DFT-LDA gives Ge4N4OS [Cm] a cell parameter a of 5.705 Å, a length of lattice vector b of 9.845 Å, a cell length c of 5.073 Å, a ρ_calc of 4.600 g/cc, an average distance from each atom to its closest neighbor of 1.837 Å and a lattice angle β of the conventional cell of 90.74 degrees.

revPBE predicts that Pt2Co3Re3 [P-6m2] has a net magnetic moment μ of 0.38 μ_B/atom.